Computed values

[ωB97M-V//ωB97X-D3(BJ)] the gas-phase dissociation SiCl(OEt) → SiCl + OEt (remark: not checked against measurements; a structure keeps a stray imaginary mode): dissociation energy at 0 K = 4.82 eV
[PBE0-D3(BJ)/SMD//B3LYP-D4 with no outer waters] aqueous conversion of [Mn(C2H3N3)(H2O)5]²⁺ (octahedral, sextet, ligand bound by 1 ring N, protonated at ring N) to [Mn(C2H3N3)(H2O)6]²⁺ (pentagonal bipyramidal, sextet, ligand bound by 1 ring N, protonated at ring N), balanced by liquid water; ligand, in any protonation state: 1,2,4-triazole (remark: not checked against measurements): Gibbs energy change under standard-state conditions at 25 °C = 26.8 kJ mol⁻¹